DFT results

DFT (r2SCAN) gives Mg1 Pb1 Se3 Zn1 [P3m1, No. 156] a direction-averaged hole mass m<sub>h</sub> (harmonic mean) of 0.639 m₀.
DFT (LDA) predicts that Pb2 S1 Sn1 Te2 [P3m1, No. 156] (remark: doubtful: the gap is so narrow that the bands may be inverted) has a direction-averaged hole mass m<sub>h</sub> (harmonic mean) of 0.081 m₀.
DFT (PBEsol) predicts that AlAsO4 [Cmmm] has a direction-averaged hole mass m<sub>h</sub> (harmonic mean) of 1.243 m₀, a G<sub>H</sub> of 145.4 GPa, an aggregate Young's modulus Y (VRH) of 357.7 GPa, a VRH Poisson's ratio of 0.230 and a longitudinal sound velocity v<sub>l</sub> (polycrystalline) of 9.034 km/s.
DFT (r2SCAN) gives Li2TlInI4 [P2/m] a direction-averaged hole mass m<sub>h</sub> (harmonic mean) of 0.503 m₀.
TM predicts that Na1 Rh1 Te2 [R-3m, No. 166] (remark: doubtful: the gap is so narrow that the bands may be inverted) has a direction-averaged hole mass m<sub>h</sub> (harmonic mean) of 0.591 m₀.
DFT (LDA) predicts that Li3PO4 [P-3m1] (remark: doubtful) has a direction-averaged hole mass m<sub>h</sub> (harmonic mean) of 3.103 m₀.
DFT (LDA) predicts that F6 In1 Na2 Tl1 [R3, No. 146] (remark: doubtful) has a direction-averaged hole mass m<sub>h</sub> (harmonic mean) of 3.261 m₀.
DFT (r2SCAN) predicts that MgLa2ZrO6 [R3] (remark: doubtful) has a direction-averaged hole mass m<sub>h</sub> (harmonic mean) of 1.157 m₀.
DFT (r2SCAN) predicts that KAgAlGaS4 [I-4] has a direction-averaged hole mass m<sub>h</sub> (harmonic mean) of 1.965 m₀, a highest Γ-point phonon frequency of the simulation cell of 442.0 cm⁻¹ and an alloy formation enthalpy from the I-42m parent compounds KAgGa<sub>2</sub>S<sub>4</sub> and KAgAl<sub>2</sub>S<sub>4</sub> of 0.883 meV/atom.
DFT (r2SCAN) predicts that InAl4SbAs4 [Imm2] has a direction-averaged hole mass m<sub>h</sub> (harmonic mean) of 0.242 m₀.
DFT (LDA) gives Ba2 Ga1 O6 Sb1 [Fm-3m, No. 225] a direction-averaged hole mass m<sub>h</sub> (harmonic mean) of 0.938 m₀, a G<sub>H</sub> of 108.6 GPa, an aggregate Young's modulus Y (VRH) of 269.6 GPa, an elastic stiffness c11 of 292.5 GPa and an elastic stiffness c12 of 114.1 GPa.
DFT (r2SCAN) gives Cd1 S4 Se4 Zn7 [P3m1, No. 156] a direction-averaged hole mass m<sub>h</sub> (harmonic mean) of 0.487 m₀.
DFT (r2SCAN) gives KAl2NbO6 [C2/m] (remark: doubtful) a direction-averaged hole mass m<sub>h</sub> (harmonic mean) of 1.634 m₀.
DFT (LDA) gives Al1 Br2 Cl4 Lu1 [P1, No. 1] (remark: doubtful) a direction-averaged hole mass m<sub>h</sub> (harmonic mean) of 2.546 m₀.
DFT (LDA) gives Cd1 Hg1 S4 Zn2 [P3m1, No. 156] a direction-averaged hole mass m<sub>h</sub> (harmonic mean) of 0.233 m₀.
DFT (r2SCAN) predicts that Lu1 Nb2 O8 Sc1 [I-4m2, No. 119] has a direction-averaged hole mass m<sub>h</sub> (harmonic mean) of 1.433 m₀.
DFT (LDA) predicts that N1 P5 Rb2 [Fmmm, No. 69] has a direction-averaged hole mass m<sub>h</sub> (harmonic mean) of 0.280 m₀.
TASK gives H6 Ir1 Mg1 Na1 [F-43m, No. 216] (remark: doubtful) a direction-averaged hole mass m<sub>h</sub> (harmonic mean) of 1.959 m₀.
mBEEF predicts that CsZnAs [P63/mmc] has a direction-averaged hole mass m<sub>h</sub> (harmonic mean) of 0.111 m₀.
DFT (PBEsol) gives Al7 As2 P2 Sb3 [I-4m2, No. 119] a direction-averaged hole mass m<sub>h</sub> (harmonic mean) of 0.232 m₀, a G<sub>H</sub> of 35.26 GPa, an aggregate Young's modulus Y (VRH) of 89.87 GPa, an elastic stiffness c11 of 121.6 GPa and an elastic stiffness c12 of 28.87 GPa.
DFT (r2SCAN) predicts that Ba4 Br1 Cl3 Se2 [Cm, No. 8] (remark: doubtful) has a direction-averaged hole mass m<sub>h</sub> (harmonic mean) of 5.026 m₀.
DFT (LDA) gives ordered Ba<sub>0.5</sub>Sr<sub>0.5</sub>O<sub>2</sub> [Pmmm, No. 47] (1:1 superlattice) (remark: doubtful) a direction-averaged hole mass m<sub>h</sub> (harmonic mean) of 0.869 m₀.
MS-B86bl predicts that ordered K<sub>2</sub>S<sub>0.5</sub>Se<sub>0.5</sub> [P4/mmm, No. 123] (remark: doubtful) has a direction-averaged hole mass m<sub>h</sub> (harmonic mean) of 4.565 m₀.
DFT (PBEsol) gives Pb2CdSe2Te [P-3m1] a direction-averaged hole mass m<sub>h</sub> (harmonic mean) of 0.605 m₀, a G<sub>H</sub> of 21.54 GPa, an aggregate Young's modulus Y (VRH) of 57.19 GPa, an elastic stiffness c11 of 80.06 GPa and an elastic stiffness c12 of 42.33 GPa.